First-principles data

Pca2_1 HfO₂ (010) slab in vacuum (2 cation layers), P ∥ c, 2 H₂O(ads) per face, 26 Å² cell
functional: r2SCAN+rVV10
remark: not checked against measurements
total energy referenced to the bulk monoclinic (P21/c) crystal and isolated H₂O molecules at T = 0 K: -32.2 meV per cation
parent bulk phase energy with the monoclinic (P21/c) bulk set to zero: 44.8 meV per cation

Pca2_1 Hf₀.₅Zr₀.₅O₂ (010) slab in vacuum (8 cation layers), polar axis along c, alternating Hf and Zr planes, 2 H₂O adsorbed per 27 Å² surface cell on each side
functional: HSE06 on r2SCAN+rVV10 geometries
remark: not checked against measurements
total energy referenced to the bulk monoclinic (P21/c) crystal and isolated H₂O molecules at T = 0 K: 60.5 meV per cation
parent bulk phase energy with the monoclinic (P21/c) bulk set to zero: 66.5 meV per cation

m-ZrO₂ (011) slab in vacuum (P21/c, 8 cation layers), 5 H₂O adsorbed on each surface per 38 Å² cell
functional: one-shot HSE06 on r2SCAN+rVV10 orbitals and geometries
remark: not checked against measurements
total energy referenced to the bulk monoclinic (P21/c) crystal and isolated H₂O molecules at T = 0 K: -171.5 meV per cation